Crystal & Case & Method & Change in TiCl height from 0 to 153.86 fs [Å] & Change in TiCl height from 0 to 201.58 fs [Å] \\
\hline
TiN (100) (bare starting surface, added chlorine coverage 1.4 nm⁻²) & recoil ejection of TiCl from the surface, 8.739 eV center-of-mass recoil of TiCl along the outward normal, with its Ti atom 2.35 Å below the highest atom and 5 Ti-N bonds to the substrate, cell area 0.71 nm², T = 0 K, one trajectory & r2SCAN molecular dynamics & 3.53 & 4.00 \\